DFT results

When a bilayer of α-In2Se3 (fourfold side down) on α-In2Se3 (fourfold side up) in AcBbA BcCaB stacking (at -1% biaxial strain, sites lettered from the bottom, anions in capitals) is calculated with rev-vdW-DF2 (remark: not checked against measurements; a layer's own planes slip at some shifts, so it may keep its form only by symmetry), the energy of the valence band top measured from the vacuum level above is -6.416 eV and the E_C − E_vac,top is -5.952 eV.
When an O vacancy (charge +1; the missing O was bonded to 2 Ga and 1 Zn; nearest metals Ga at 1.9 Å, Zn at 2.2 Å, Ga at 2.9 Å, Ga at 3.0 Å and Ga at 3.6 Å) in amorphous gallium zinc oxide with an atomic Ga:Zn ratio of 1:1 is calculated with HSE06 on r2SCAN geometries (remark: not checked against measurements; a learned potential made the glass; this form is never the stable one in HSE06), the standard deviation of the complete electron paramagnetic resonance line shape from hyperfine coupling to indium, gallium and hydrogen nuclei is 32.6 mT, the standard deviation of the full EPR spectrum due to In, Ga and H hyperfine splittings excluding the largest-contributing nucleus is 1.3 mT and the participation ratio (PR) of the spin density as a fraction of a roughly 160-atom cell is 0.038.
We ran ωB97M-V//r2SCAN+rVV10 on acetylacetone (enol) adsorbed on bare monoclinic ZrO2(-111) (coverage 0.75 per nm², reacted: split into C5H7O2 (on Zr) and H (on O), 1 O-H bond opened) (remark: other products may be lower) and found that its reactive adsorption energy from the gas (negative if exothermic) is -2.88 eV.
We ran r2SCAN on interfacial N in Mo(110)/bcc Ta(110) matched in a coincidence cell (solute coverage 1 atom per 0.63 nm², 9:8 coincidence cell, 19.5° rotation, Ta strained 1.1% and 1.1%) (remark: not checked against measurements; an idealized interface, with no sites tried inside the Ta; an atom of the conductor has entered the other material) and found that its free-surface segregation energy from an interstitial site in bulk Mo (negative if bound) (solute on the Ta fracture surface) is -3.94 eV.
When an ordered monolayer of the alkyne C8H6 (R-C≡CH → RCC* + ½ H2, R = phenyl) on clean Mo(110) (4.09 × 10¹⁴ molecules/cm², 2 per cell) is calculated with rev-vdW-DF2 (remark: not checked against measurements), the reaction energy per molecule relative to the uncoated surface and gas-phase molecules (negative = favorable) is -3.71 eV, the area-normalised energy of reaction between the uncoated substrate and the vapour (negative when exothermic) is -15.2 eV/nm² and the work function of the bare surface is 4.84 eV.
When a substrate-free layer, 0.78 nm thick, parallel to the (001) plane of tetragonal tungsten disilicide (space group I4/mmm, tetragonal) (6 atomic layers thick, Si surface and W subsurface layers on each side, 1.29 Å apart before relaxation) is calculated with r2SCAN, the relaxed interlayer distance between layers 1 and 2 from the top is 1.240 angstrom, the relaxed interlayer distance between layers 2 and 3 from the top is 1.284 angstrom and the relaxed interlayer distance between layers 3 and 4 from the top is 1.259 angstrom.
We ran r2SCAN+rVV10 on oxygen-deficient ferroelectric o-phase HfO2 (Pca2_1), uncompensated, O-site vacancy fraction 1.56% (Hf32O63 cell, energetically most favorable orientation of this phase when held to the polar phase's (001) plane at -2% equibiaxial strain) (remark: not checked against measurements) and found that its relative energy with respect to the ferroelectric Pca2_1 film is -22.5 meV per formula unit.
We ran ωB97M-V//ωB97X-D3(BJ) on gaseous CoCp(OH2)⁺ (cation of: aqua(cyclopentadienyl)cobalt) and found that its 2S+1 (ground state) is 4.
We ran ωB97X-D3(BJ) on gaseous W(C2H4)(CO)4 (name: tetracarbonyl(ethylene)tungsten) and found that its minimum W–C distance between central atom and ligand is 1.976 angstrom, its longest W–C distance from the central atom to a ligand is 2.287 angstrom, its narrowest C–W–C angle is 85 degrees, its largest ∠C–W–C is 164 degrees, its smallest C-W-C2H4 angle is 98 degrees and its largest C-W-C2H4 angle is 134 degrees.
When the dissociation of AlH(N(CH3)3)* into Al(N(CH3)3)* and H* on Al/Rh-terminated RhAl(110) is calculated with rev-vdW-DF2 (remark: this method missed its lab check), the forward activation barrier from the adsorbed reactant is 0.03 eV.
When a free-standing (110) film of 4 cation layers cut from rutile (P42/mnm) SnO2 (at +2% biaxial strain, bare) is calculated with r2SCAN+rVV10 (remark: the same calculation in HSE06 missed its lab check; the k-mesh can miss a band edge), the ionisation energy from the bulk band edge (mean of both faces) is 8.06 eV.
We ran r2SCAN on cubic silicon (space group Fd-3m, cubic) ([100] compression with full transverse and shear relaxation) and found that its Si–Si bond length (most elongated bond, 22% compressive strain) is 2.337 angstrom, its Si–Si bond length (most elongated bond, 24% compressive strain) is 2.340 angstrom and its Si–Si bond length (most elongated bond, 26% compressive strain) is 2.345 angstrom.